First-principles data

LiCaCuSiS4 (Pc) was studied in r2SCAN meta-GGA, where its hydrostatic piezoelectric coefficient equals 5.6 pC/N, its largest piezoelectric shear coefficient equals 53.5 pC/N, its largest coupling of a shear thickness vibration equals 17.7 % and its sensing figure of a clamped film equals 11.0 GV/m.